Calculations on AcF3 [P63/mmc] with r²SCAN yield a volume per atom of 15.2 Å³/atom. With r²SCAN, we obtain for TlAlO2 [R-3m] a volume per atom of 12.5 Å³/atom. Calculations on the hafnium tantalum carbide Hf3TaC4 [C2/m, No. 12] with r²SCAN yield a volume per atom of 12.1 Å³/atom. With r²SCAN, we obtain for VCo3Si6 [P-4c2] a volume per atom of 12.3 Å³/atom.